Calculated properties

According to transition-state theory on r2SCAN+rVV10, the reaction SiH2CH3* → SiH2* + CH3* (decomposition of an adsorbed fragment; the group's CH3 moves to a surface Si atom that is three or more bonds from its site, and its Si atom bonds to a surface Ge atom that is two bonds from its site) at the two atoms of one dimer (Si-SiH2CH3 and Si-H) on otherwise bare Si₀.₅Ge₀.₅(001)-2×1 surface, biaxially strained by −2.0% to match the in-plane lattice of Si (2.36 nm² cell) (remark: this method missed its lab check on barriers; a state with two lone dangling bonds may have a lower, spin-polarized form; one random arrangement of the alloy) has a common logarithm of the rate constant in s⁻¹ for going from the path's initial state over the barrier at 400 °C of 3.0, a common logarithm of the rate constant in s⁻¹ for going from the path's initial state over the barrier at 600 °C of 5.1, a common logarithm of the rate constant in s⁻¹ for going from the path's initial state over the barrier at 800 °C of 6.4 and a common logarithm of the rate constant in s⁻¹ for going from the path's initial state over the barrier at 1000 °C of 7.3.